First-principles data

According to PET-OMat-S (machine-learned potential), W2TeO9 in #65 (remark: without LO-TO splitting) has a highest Γ-point phonon frequency of 944 cm⁻¹. According to r2SCAN, Ti3Hf2C2N3 in Imm2 has a volume per atom of 10.7 Å³ per atom. At the PBEsol level, Sn3Si7 in R3m (+3% uniaxial strain along [11-20]) shows a volume per atom of 24.3 Å³ per atom. At the PBE level, Hf3TaSi8 in #21 shows a density of states within about 0.4 eV of the Fermi energy of 0.252 states/eV per atom.